TASK gives an In dangling bond (backed by two P and one O) with Si in place of the In near the interface of Al2O3 on In-terminated InP(001) (0.4 Å inside InP from interface 1, the cation-terminated top InP (001) surface capped by Al2O3) (remark: one site in one model; the defect moves or rebonds away from this site; the same calculation in HSE06 missed its lab check) a +2/+1 CTL relative to the InP VBM of 0.69 eV.